Simulation summary

Compound, Space group, Case, experiment, Functional, Remark, Result
L12 AuCu₃, No. 221, at 8 GPa, -, DFT-PBE, -, DOS near EF (about ±0.2 eV) 0.242 states/eV per atom
HfFe2, Fd-3m, -, -, RPBE, -, DOS near EF (about ±0.2 eV) 0.705 states/eV per atom; spin polarization around the Fermi energy -2.56 %; maximum atom-resolved spin moment 1.842 μ_B
MnPtNi₂, No. 12, -, -, LAK, -, DOS near EF (about ±0.2 eV) 0.691 states/eV per atom; average vF 3.657 10⁵ m/s; spin polarization around the Fermi energy -58.33 %; maximum atom-resolved spin moment 3.895 μ_B
Pd (palladium), -, -, "shear modulus 43.6 GPa (fcc), Young's modulus 117 GPa (cold worked), C11 234.1 GPa (0 K, adiabatic), C12 176 GPa (fcc, 298 K)", DFT (LDA), -, DOS near EF (about ±0.2 eV) 2.077 states/eV per atom; average vF 3.075 10⁵ m/s; G_VRH 55.20 GPa; Young's modulus E in the Hill approximation 153.2 GPa; C11 270.7 GPa; C12 206.6 GPa
Cs₂AgGaCl₆, No. 123, -, -, WC, -, DOS near EF (about ±0.2 eV) 0.111 states/eV per atom
PdCoSn₂, No. 58, -, -, DFT-PBEsol, -, DOS near EF (about ±0.2 eV) 0.551 states/eV per atom
In₂GaAs₂Sb, No. 156, -, -, DFT-PBEsol, -, DOS near EF (about ±0.2 eV) 0.072 states/eV per atom
ZrNbZn₂, No. 38, -, -, DFT-PBE, -, DOS near EF (about ±0.2 eV) 1.126 states/eV per atom; average vF 2.764 10⁵ m/s
Mo₂Co, No. 225, at 16 GPa, -, AM05, -, DOS near EF (about ±0.2 eV) 1.156 states/eV per atom
VZrC2, P4/mmm, -, -, DFT-PBEsol, -, DOS near EF (about ±0.2 eV) 0.467 states/eV per atom; average vF 4.067 10⁵ m/s
V2Si3C3Sn2, P3m1, -, -, rev-vdW-DF2, -, DOS near EF (about ±0.2 eV) 0.712 states/eV per atom; spin polarization around the Fermi energy 11.30 %; maximum atom-resolved spin moment 1.670 μ_B
CsKCr₄As₄, No. 12, at 3 GPa, -, DFT-PBE, -, DOS near EF (about ±0.2 eV) 0.318 states/eV per atom
Au2Cu, P-3m1, "+1.5% biaxial strain in the (0001) plane, other dimensions held", -, DFT-PBE, -, DOS near EF (about ±0.2 eV) 0.296 states/eV per atom; average vF 11.19 10⁵ m/s; energy relative to the unstrained structure 5.493 meV atom⁻¹
HfNbN₂, No. 123, -, -, LAK, -, DOS near EF (about ±0.2 eV) 0.419 states/eV per atom
CrMoRu6, Pmm2, on the lattice of CrMoNi6, -, DFT-PBEsol, -, DOS near EF (about ±0.2 eV) 0.794 states/eV per atom
rock-salt ScN, Fm-3m, -, -, DFT-PBE, -, DOS near EF (about ±0.2 eV) 0.022 states/eV per atom; G_VRH 155.8 GPa; Young's modulus E in the Hill approximation 370.9 GPa; C11 389.4 GPa; C12 105.0 GPa; C44 165.5 GPa
Ni2SiAl, P4/mmm, on the lattice of Ni2GaAl, -, PW91, -, DOS near EF (about ±0.2 eV) 0.292 states/eV per atom; average vF 7.711 10⁵ m/s; maximum atom-resolved spin moment 0.000 μ_B
Sc2AgSiN4, P-6m2, on the lattice of Sc2AgGeN4, -, DFT (LDA), doubtful, DOS near EF (about ±0.2 eV) 0.187 states/eV per atom
Ag₂Ni₃Sn₂, No. 8, -4.5% biaxial strain in the (010) plane, -, DFT-PBE, -, DOS near EF (about ±0.2 eV) 0.574 states/eV per atom
Ti₂SeS, No. 187, -, -, r2SCAN+D3(BJ)-ATM, -, DOS near EF (about ±0.2 eV) 0.580 states/eV per atom; average vF 2.399 10⁵ m/s
L12 Pt3Sn, Pm-3m, -2.25% biaxial strain in the (110) plane, -, DFT-r2SCAN, -, "DOS near EF (about ±0.2 eV) 0.283 states/eV per atom; average vF 3.308 10⁵ m/s; energy relative to the unstrained structure 14.27 meV atom⁻¹; average in-plane normal stress (+ tensile, − compressive) -6.038 GPa"
InAlB2Sb4, Cm, -3% biaxial strain in the (001) plane, -, TPSS, -, DOS near EF (about ±0.2 eV) 0.148 states/eV per atom
A15 Mo₃Pt, -, -, -, DFT-PBE, "doubtful: the average over energy may be far from the value at the Fermi level itself, and can even change the other way", DOS near EF (about ±0.2 eV) 1.065 states/eV per atom
RhCu, No. 221, at 12 GPa, -, DFT-PBEsol, -, DOS near EF (about ±0.2 eV) 1.912 states/eV per atom; average vF 2.798 10⁵ m/s